Calculated properties

Y4As2PTe (P2/m)
functional: r2SCAN+rVV10
lightness (L*): 63
a*: -1
b*: -4
chroma C*: 4

TlNiRu2O8 (C2/m)
functional: hybrid DFT (HSE06)
calculated single-spin-channel band gap: 2.59 eV

silver hexacyanoferrate(III) (Ag3Fe(CN)6) (P-31m)
functional: DFT (r2SCAN)
Vzz(N): -4.47 ×10²¹ V/m²
EFG asymmetry parameter η at the N site: 0.28
magnitude of CQ(N): 2.21 MHz
highest-frequency N NQR line: 1.81 MHz

Pd4SiAs (Pnma)
functional: DFT (r2SCAN)
Bader partial charge averaged over Pd sites: -0.22 e
Bader partial charge averaged over Si sites: 0.83 e
Bader partial charge averaged over As sites: 0.05 e

BaBi4Cu3O12 (Im-3)
functional: r2SCAN+U
number of electrons in occupied 3d states per Cu atom: 9.2
barycentre of the filled part of the Cu 3d band referenced to the Fermi energy: -4.25 eV
number of electrons in occupied 2p states per O atom: 5.0
barycentre of the filled part of the O 2p band referenced to the Fermi energy: -3.50 eV

Rb2Au2TeSe (Amm2)
functional: r2SCAN+rVV10
conduction-band effective mass: 0.58 m_0

Sr3Mg3Ga8 (Immm)
functional: DFT (r2SCAN)
remark: metallic, and in good metals electrons carry most of the heat
bulk modulus divided by modulus of rigidity: 1.33
compressional wave velocity: 4.56 km s⁻¹
transverse speed of sound: 2.79 km s⁻¹
average sound speed v_avg: 3.08 km s⁻¹
θ_Debye: 327 K
κL,min: 0.72 W/mK

Fe7Ir (I4/mmm)
functional: DFT (r2SCAN)
iron 3d density of states at the Fermi energy per eV per iron atom: 0.56
iridium 5d density of states at the Fermi energy per eV per iridium atom: 0.24

C12H12CdI2N6 (P-1)
functional: r2SCAN+rVV10
hole DOS mass mdh: 3.0 m_0
hole effective density of states (Nv) at 300 K: 1.3e+20 cm^-3
energy offset between the first and second valence bands: 0.37 eV

brownmillerite Ca2FeGaO5
functional: r2SCAN+U
elastic tensor component C11: 226 GPa
elastic tensor component C12: 89.8 GPa
elastic tensor component C13: 96.7 GPa
elastic tensor component C22: 210 GPa
elastic tensor component C23: 109 GPa
elastic tensor component C33: 238 GPa

La6AsP3Se2 (C2/m)
functional: r2SCAN+rVV10
average Bader volume of La: 22.8 Å^3
average Bader volume of As: 35.1 Å^3
average Bader volume of P: 32.6 Å^3
average Bader volume of Se: 33.6 Å^3

Ba2TiAs2 (Ibam)
functional: r2SCAN+rVV10
heat of formation: -1.17 eV atom⁻¹

RbK2Cu2F7 (I4/mmm)
functional: DFT (r2SCAN)
heat of formation: -2.46 eV atom⁻¹

La2AsSe (I41/amd)
functional: r2SCAN+rVV10
Bader partial charge averaged over La sites: 1.61 e
Bader partial charge averaged over As sites: -1.79 e
Bader partial charge averaged over Se sites: -1.44 e

Hf3Co2NiGa3 (P-62m)
functional: DFT (r2SCAN)
magnitude of CQ(Co): 92.0 MHz
highest-frequency Co NQR line: 19.7 MHz
Vzz(Ni): 4.24 ×10²¹ V/m²
EFG asymmetry parameter η at the Ni site: 0.00
magnitude of CQ(Ni): 16.6 MHz
highest-frequency Ni NQR line: 8.31 MHz

Nb3SI7 (P21/c)
functional: r2SCAN+rVV10
Bader partial charge averaged over Nb sites: 1.35 e
Bader partial charge averaged over S sites: -0.84 e
Bader partial charge averaged over I sites: -0.46 e

La3Ni2Pt2Ge4 (Immm)
functional: DFT (r2SCAN)
absorptive part ε2 of the interband dielectric function averaged from 800 to 2500 nm: 30

Sc6IrCu2 (Immm)
functional: DFT (r2SCAN)
DOS at EF with SOC: 0.79 per eV per atom
E_coh (SOC): 4.64 eV atom⁻¹

V2MoFe (P4/mmm)
functional: DFT (r2SCAN)
σ_abs/V for a small spherical nanoparticle in water at λ = 400–700 nm: 8.9 μm²/μm³
σ_abs/V for a small spherical nanoparticle in water at λ = 700–1350 nm: 3.9 μm²/μm³

RaMn2O3 (Immm)
functional: r2SCAN+U
energy above the hull (EAH): 0.0 meV atom⁻¹
density: 7.18 g/cm³
DFT+SOC formation energy: -2.238 eV atom⁻¹

Tl6MoBr12 (P-1)
functional: r2SCAN+rVV10
Bader partial charge averaged over Tl sites: 0.76 e
Bader partial charge averaged over Mo sites: 1.60 e
Bader partial charge averaged over Br sites: -0.51 e

tellurium (Te) (R-3m)
functional: r2SCAN+rVV10
electron DOS mass mde: 0.36 m_0
Nc at 300 K: 5.3e+18 cm^-3
energy separation between the two lowest conduction bands: 0.48 eV
hole effective mass: 0.43 m_0
hole DOS mass mdh: 1.7 m_0
hole effective density of states (Nv) at 300 K: 5.6e+19 cm^-3
experiment: Te (P3121): hole mass 0.19 m_e (density-of-states)

Ce6TaO12 (R-3)
functional: r2SCAN+U
electronic density of states at the Fermi level N(EF): 0.94 per eV per atom

Y3Cu11Si4 (P63/mmc)
functional: DFT (r2SCAN)
shear modulus G: 58.8 GPa
E-modulus: 153 GPa
Poisson coefficient: 0.30
density: 6.89 g/cm³
bulk modulus: 127 GPa
universal anisotropy index (5G_V/GR + KV/KR − 6): 0.08

AgHBr3 (P-1)
functional: r2SCAN+rVV10
H–Br nearest-neighbor distance: 1.46 angstrom
Ag–Br nearest-neighbor distance: 2.75 angstrom

C12H21NO3S (P21)
functional: r2SCAN+rVV10
magnitude of CQ(S): 34.8 MHz
highest-frequency S NQR line: 17.9 MHz

C8H11FeO5 (P21/m)
functional: r2SCAN+rVV10
number of electrons in occupied 3d states per Fe atom: 5.7
Fe 3d-band center vs. VBM (occupied states): -4.33 eV
number of electrons in occupied 1s states per H atom: 0.7
H 1s-band center vs. VBM (occupied states): -4.76 eV
number of electrons in occupied 2p states per C atom: 2.7
C 2p-band center vs. VBM (occupied states): -4.70 eV

SrCoCmSbO6 (Cm)
functional: r2SCAN+U
heat of formation: -2.48 eV atom⁻¹

TaVGa (Imma)
functional: DFT (r2SCAN)
remark: metallic, and in good metals electrons carry most of the heat
bulk modulus divided by modulus of rigidity: 1.61
compressional wave velocity: 5.44 km s⁻¹
transverse speed of sound: 3.17 km s⁻¹
average sound speed v_avg: 3.52 km s⁻¹
θ_Debye: 423 K
κL,min: 1.1 W/mK

La2Ni3CuSb4 (P-4m2)
functional: DFT (r2SCAN)
magnitude of CQ(Cu): 4.32 MHz
highest-frequency Cu NQR line: 2.16 MHz

HoCr4Al8 (I4/mmm)
functional: DFT (r2SCAN)
elastic tensor component C11: 236 GPa
elastic tensor component C12: 29.6 GPa
elastic tensor component C13: 41.5 GPa
elastic tensor component C33: 190 GPa
elastic tensor component C44: 88.6 GPa
elastic tensor component C66: 75.2 GPa

Pd3Au2Zn4 (C2/m)
functional: DFT (r2SCAN)
worst-axis ρ0λ: 13.2 ×10⁻¹⁶ Ω m²